First-principles data

When an isolated slab with 6 metal-atom layers built from bulk P21/c HfO2 in the (111) orientation (clean surfaces, 2 Al substituting for Hf and 1 O vacancy per 49 Å² cell, dopants in the subsurface (second) cation layer) is calculated with PBEsol on r2SCAN+rVV10 geometries (remark: not checked against measurements), the dissolution energy of α-Al₂O₃ in the host, with monoclinic HfO2 expelled is 1.063 eV per Al and the vacuum-level offset of the doped film minus that of the undoped film (dopant-side face relative to the opposite face) is -0.17 eV. When a Ga atom (bonded to 4 O at 1.82 to 1.88 Å) (the 2nd highest in coupling of 3 such) in amorphous In-Ga-Zn-O (In:Ga:Zn = 1:4:1) (defect-free, melt-quenched sample 4) is calculated with r2SCAN with semicore states (remark: such values missed their lab check; a learned potential made the glass), the ⁷¹Ga C_Q is 17.8 MHz. When the gas-phase dissociative electron attachment e⁻ + WOCl4(thf) → WOCl3(thf) + Cl⁻ (thf: tetrahydrofuran) is calculated with ωB97M-V//ωB97X-D3(BJ) (remark: not checked against measurements), the thermochemical threshold E_th(0 K) is -1.16 eV. We ran DD-PBE0 on HSE06 geometries on Li on Ga's site next to S on O's site in β-Ga2O3 in C2/m (charge -1, spin 1/2, on the Ga site with 4 O at a mean 1.84 Å and the O site with 3 Ga at a mean 1.91 Å, about Cs symmetry, nucleus: O with 3 Ga at 1.83 to 1.95 Å, 2.96 Å from the atom with the most spin, mean of 2 alike) (remark: this charge is never the stable one) and found that its isotropic hyperfine parameter a for ¹⁷O is -8.51 MHz, its axial component of the ¹⁷O hyperfine tensor, (A∥ − A_iso)/2 is -3.97 MHz, its ¹⁷O quadrupolar coupling constant C_Q is 5.66 MHz and its Voronoi atomic spin population ρ is 0.023 electrons. We ran DD-r2SCAN on N in an interstitial position next to a substitutional Ge dopant (N_i–Ge_Si) in diamond cubic Si (overall spin moment 1 μB when the defect charge is 0, 0 μB when it is -1, metastable arrangement when it is -1) (remark: such barriers missed their lab check, and real ones can be far lower) and found that its electron capture barrier E_b (classical, CCD, initial charge state q = 0) is 0.01 eV, its Marcus electron-capture barrier, q = 0 is 0.01 eV and its E_b (Marcus), hole capture, q = -1 is 1.01 eV. We ran ωB97X-D3(BJ) on the gas-phase oxidative addition Mo(EtCp)2 + H2 → MoH2(EtCp)2 and found that its first reactant's Hirshfeld charge on molybdenum is 0.36 e, its reacting H–H bond distance in reactant 2 is 0.76 Å and its bond order (Mayer) of the second reactant's H-H bond involved in the reaction is 1.00. When an O atom (bonded to 2 Ga and 1 Zn; 2.82 Å from the defect) at an O vacancy holding one H (charge +1; as H on metal; the missing O was bonded to 1 Ga and 3 Zn; nearest metals Ga at 1.8 Å, Zn at 2.1 Å, Zn at 2.6 Å, Zn at 2.8 Å and Ga at 3.2 Å) in a-Ga-Zn-O (cation ratio Ga:Zn = 1:5) is calculated with r²SCAN (remark: not checked against measurements; a learned potential made the glass; without the cell's charged background, about 0.2 eV higher per unit of positive charge; with the core hole its sign may differ), the ΔE_B(O 1s, initial state) with respect to the pristine-film O average is 0.68 eV and the ΔE_B(O 1s, initial state) with respect to the same site in the defect-free cell is 0.05 eV. When rock-salt CaO with 1 Ba for Ca in 16 formula units (stress-free, space group Im-3m) is calculated with GGA-PBEsol (remark: not checked against measurements), the lowest zone-center optical phonon frequency of the 32-atom cell without LO-TO splitting is 106 cm-1 and the max. optical phonon freq. at Γ (32-atom cell, no NAC) is 524 cm-1. When a short-circuited W(110)/HfO2(001)/W(110) capacitor with a polar Pca2_1 film (8 cation planes thick, bcc W strained to fit the film, abrupt single-domain model, polarization counted from cubic fluorite, with 1/2 N added for each outermost cation at its top interface, polarized toward the top interface) is calculated with PBEsol with a finer k-mesh on r2SCAN+rVV10 geometries (remark: the same calculation in HSE06 missed its lab check), the Φ_n (P pointing away from the interface) is 1.55 eV, the n-type Schottky barrier with polarisation pointing towards the interface is 1.72 eV, the p-type Schottky barrier with polarisation pointing away from the interface is 2.85 eV and the Schottky barrier for holes Φ_Bp (P toward the contact) is 2.68 eV. When the reaction Ga* + Cl* + CH3OH(g) → Ga(OCH3)* + HCl(g) at a top Ga atom (originally bonded to 3 N and 2 Cl) on GaN(0001) with 0.75 ML Cl (relative to top-layer Ga) (surface area of 1.05 nm² per cell) is calculated with r2SCAN+rVV10 (remark: not checked against measurements; the polar slab has an unscreened field), the energy of reaction for ligand uptake is 0.02 eV. When in-plane diffusion of Ta in the Σ = 7 (321)[-111] symmetric tilt grain boundary of Rh (fcc) is calculated with RPBE (remark: the same calculation in r2SCAN missed its lab check), the activation energy for diffusion along [-111] (including any defect formation energy) is 1.77 eV, the activation energy for diffusion along [1-45] (including any defect formation energy) is 1.88 eV, the change in diffusion activation energy from bulk to boundary (direction of lowest activation energy) is -1.69 eV and the activation energy in the easiest direction minus the bulk value, plus the segregation energy is -1.74 eV. We ran r2SCAN ΔSCF on r2SCAN+rVV10 geometries on a C atom (in C4H10AlO; bonded to 3 H and Al) of the adsorbed product of the step O-H* + AlMe2(OiPr) → O-AlMe(OiPr)* + CH4 on α-Al2O3(0001) chlorinated to 5.1 terminal Cl and 5.1 bridging OH per nm² (at a coverage of 0.73/nm²) (remark: not checked against measurements; the product may have lower forms) and found that its C 1s photoelectron binding-energy shift ΔE_b, taking C bonded to 3 H and Al in gaseous Me2Al(O-i-Pr) as zero is 0.02 eV, its initial-state part of the C 1s shift (relative to C bonded to 3 H and Al in gaseous AlMe2(OiPr)) is 1.22 eV and its screening part of the C 1s XPS binding-energy shift relative to C bonded to 3 H and one Al in gas-phase DMAI is -1.20 eV. We ran r2SCAN+rVV10//rev-vdW-DF2 on the reaction IrF6* + H* → IrF5* + HF* on Si-terminated IrSi(011) (axes b < a < c) precovered with 10.2 H per nm² (1.57 nm² cell) (remark: the same calculation in rev-vdW-DF2 missed its lab check on clean surfaces' barriers; the barrier may be too low, as DFT didn't follow the whole path; DFT didn't follow the whole path; further bonds break past the saddle) and found that its barrier height from the separately adsorbed reactants is 1.86 eV. When a freestanding (101)-oriented tetragonal ZrO2 (P42/nmc) thin film with a thickness of 6 cation layers (hkl in the 3.6 × 3.6 × 5.2 Å setting, 1×2 supercell, unpassivated, 1 Si-substituted Zr sites per 91 Å² cell, dopants in the centre of the film) is calculated with r2SCAN on r2SCAN+rVV10 geometries (remark: not checked against measurements), the energy of solution of silicon from α-cristobalite, releasing monoclinic ZrO2 is 0.918 eV per Si and the vacuum-level step change abs(ΔE_vac(doped) − ΔE_vac(undoped)) is 0.02 eV. When the recoil ejection of F from the surface of initially bare amorphous HfO2, then modified (O replaced by 2 F: 0.8 per nm²) (kick along the outward normal to the F atom, which has 2 F-Hf bonds to the surface and lies 0.57 Å below the highest atom, 1.19 nm² cell at 0 K, one trajectory after a recoil of 9.467 eV) is calculated with r2SCAN molecular dynamics (remark: the fragment may still share charge with the slab where its flight was stopped; a learned potential made the glass), the maximum attractive force on the departing F atom is 3.01 eV/Å, the outward normal displacement of F at peak force is 0.98 Å, the polar emission angle as the F comes clear of the surface is 25 °, the in-plane kinetic energy of F on leaving the surface is 0.45 eV, the lattice kinetic energy as the departing F atom clears the slab is 0.39 eV and the largest displacement of any substrate atom when the fluorine atom breaks free of the surface is 0.41 Å. When the removal of one surface atom as MgF2(g) on fluorinated MgO(111) (13.1 nm⁻² bridging F) after adsorption of 1.1 nm⁻² HF (surface area of 0.92 nm² per cell) is calculated with r2SCAN+rVV10 (remark: not checked against measurements; an upper bound), the energy cost of removal at the easiest site found, with any ligands abstracted from the surface is 5.64 eV.